formula  case  functional  remark  highest harmonic wavenumber of H [cm-1]  Bader charge of H [e]
H_i in a-In-Ga-Zn-O (In:Ga:Zn = 3:1:1)  q = -1, d(H–In) = 1.82 Å, 2.17 Å, d_min(H···O) = 2.62 Å  r2SCAN  a learned potential made the glass; this method's wavenumbers just missed their lab check  1485  -0.45
single H substituting for one O in amorphous Ga–Zn oxide of composition Ga:Zn = 1:5  charge state -1, H–Zn bond lengths 1.65, 1.70 and 2.09 Å, nearest H–O distance 2.63 Å  r2SCAN  a learned potential made the glass; this method's wavenumbers just missed their lab check  1545  -0.45
interstitial H in amorphous In-Ga-Zn oxide (In:Ga:Zn = 3:2:1)  charge -1, with H bonded to In at 1.74 Å, In at 2.00 Å, and 2.13 Å from the nearest O  r2SCAN  a learned potential made the glass; this method's wavenumbers just missed their lab check  1855  -0.41
H_i in a-In-Ga-Zn-O (In:Ga:Zn = 1:3:2)  -1 charge state, H–Ga and H–Zn bond lengths 1.65 and 2.05 Å, shortest H···O distance 2.65 Å  r2SCAN  a learned potential made the glass; this method's wavenumbers just missed their lab check  1549  -0.48
H_O (one H on an O site) in amorphous In-Ga-Zn oxide with In:Ga:Zn = 2:1:1  charge +1, with H bonded to Zn at 1.84 Å, Ga at 1.86 Å, In at 1.97 Å, and 2.46 Å from the nearest O  r2SCAN  a learned potential made the glass; this method's wavenumbers just missed their lab check  1257  -0.48
H_O (one H on an O site) in amorphous In-Ga-Zn oxide with In:Ga:Zn = 2:3:1  +1 charge state, H–Ga and H–In bond lengths 1.61 and 2.09 Å, shortest H···O distance 2.68 Å  r2SCAN  a learned potential made the glass; this method's wavenumbers just missed their lab check  1751  -0.46
H_O (one H on an O site) in amorphous In-Ga-Zn oxide with In:Ga:Zn = 5:1:6  charge +1, with H bonded to Ga at 1.83 Å, In at 1.87 Å, Zn at 2.03 Å, and 2.40 Å from the nearest O  r2SCAN  a learned potential made the glass; this method's wavenumbers just missed their lab check  1496  -0.48
H interstitial defect in a low-density amorphous InGaZnO₄ network (5.24 g cm⁻³)  H sitting 1.73 Å from the In it is bonded to, first O neighbour of H at 2.83 Å, defect in the -1 charge state  r2SCAN  a learned potential made the glass; this method's wavenumbers just missed their lab check  1736  -0.33
single H substituting for one O in amorphous Ga–Zn oxide of composition Ga:Zn = 5:1  q = +1, d(H–Ga) = 1.66 Å, 1.77 Å, d_min(H···O) = 2.55 Å  r2SCAN  a learned potential made the glass; this method's wavenumbers just missed their lab check  1693  -0.49
interstitial H in amorphous Ga2O3  charge -1, with H bonded to Ga at 1.60 Å, Ga at 2.05 Å, and 2.58 Å from the nearest O  r2SCAN  a learned potential made the glass; this method's wavenumbers just missed their lab check  1769  -0.43
H_O (one H on an O site) in amorphous In-Ga-Zn oxide with In:Ga:Zn = 1:2:1  q = -1, d(H–Ga) = 1.58 Å, 2.20 Å, d_min(H···O) = 2.39 Å  r2SCAN  a learned potential made the glass; this method's wavenumbers just missed their lab check  1849  -0.46
interstitial H in amorphous Ga-Zn oxide (Ga:Zn = 1:2)  charge -1, with H bonded to Zn at 1.61 Å, Zn at 1.62 Å, and 2.69 Å from the nearest O  r2SCAN  a learned potential made the glass; this method's wavenumbers just missed their lab check  1838  -0.40
H_O (one H on an O site) in amorphous In-Ga-Zn oxide with In:Ga:Zn = 1:4:1  +1 charge state, H–Zn and H–In bond lengths 1.72 and 1.90 Å, shortest H···O distance 2.67 Å  r2SCAN  a learned potential made the glass; this method's wavenumbers just missed their lab check  1424  -0.44
interstitial H in amorphous Ga-Zn oxide (Ga:Zn = 1:1)  charge -1, with H bonded to Zn at 1.60 Å, Zn at 1.67 Å, and 2.65 Å from the nearest O  r2SCAN  a learned potential made the glass; this method's wavenumbers just missed their lab check  1685  -0.40
interstitial H in amorphous In-Zn oxide (In:Zn = 1:5)  charge -1, with H bonded to Zn at 1.66 Å, Zn at 1.68 Å, and 2.60 Å from the nearest O  r2SCAN  a learned potential made the glass; this method's wavenumbers just missed their lab check  1522  -0.41
interstitial hydrogen in amorphous indium gallium oxide (In:Ga = 3:1)  charge state -1, H–In bond lengths 1.92, 1.94 and 2.43 Å, nearest H–O distance 2.44 Å  r2SCAN  a learned potential made the glass; this method's wavenumbers just missed their lab check  1475  -0.49
H_O (one H on an O site) in amorphous In₂O₃  q = +1, d(H–In) = 1.81 Å, 2.21 Å, d_min(H···O) = 2.53 Å  r2SCAN  a learned potential made the glass; this method's wavenumbers just missed their lab check  1432  -0.43
H_i in a-In-Ga-Zn-O (In:Ga:Zn = 4:1:1)  q = -1, d(H–In) = 1.86 Å, 2.02 Å, d_min(H···O) = 2.47 Å  r2SCAN  a learned potential made the glass; this method's wavenumbers just missed their lab check  1401  -0.45
H_i in a-In-Ga-Zn-O (In:Ga:Zn = 1:3:6)  q = -1, d(H–Zn) = 1.61 Å, 1.65 Å, d_min(H···O) = 2.55 Å  r2SCAN  a learned potential made the glass; this method's wavenumbers just missed their lab check  1788  -0.42
H_O (one H on an O site) in amorphous In-Ga-Zn oxide with In:Ga:Zn = 1:1:4  charge state +1, H–Zn bond lengths 1.69, 1.81 and 1.84 Å, nearest H–O distance 2.67 Å  r2SCAN  a learned potential made the glass; this method's wavenumbers just missed their lab check  1376  -0.46
interstitial H in amorphous In-W oxide (In:W = 14:1)  charge -1, with H bonded to In at 1.96 Å, In at 1.99 Å, and 2.60 Å from the nearest O  r2SCAN  a learned potential made the glass; this method's wavenumbers just missed their lab check  1335  -0.48
H_i in a-In-Ga-Zn-O (In:Ga:Zn = 2:1:3)  H sitting 1.86 Å from the In it is bonded to, first O neighbour of H at 2.40 Å, defect in the -1 charge state  r2SCAN  a learned potential made the glass; this method's wavenumbers just missed their lab check  1341  -0.46
H_O (one H on an O site) in amorphous In-Ga-Zn oxide with In:Ga:Zn = 10:1:1  q = -1, d(H–In) = 1.82 Å, 1.98 Å, d_min(H···O) = 2.58 Å  r2SCAN  a learned potential made the glass; this method's wavenumbers just missed their lab check  1504  -0.47
interstitial hydrogen in amorphous indium gallium oxide (In:Ga = 1:2)  -1 charge state, H–Ga and H–In bond lengths 1.72 and 1.93 Å, shortest H···O distance 2.49 Å  r2SCAN  a learned potential made the glass; this method's wavenumbers just missed their lab check  1476  -0.46